First-principles data

DFT (PBEsol) run on Ba2CaReS6 [I4/m], -2% uniaxial strain along [001] finished: near-Fermi-level density of states (DOS, window half-width ≈ 0.2 eV) = 0.482 states/eV per atom, ΔE vs. the undeformed cell = 2.394 meV atom⁻¹, applied uniaxial stress (σ > 0 for tension) = -1.636 GPa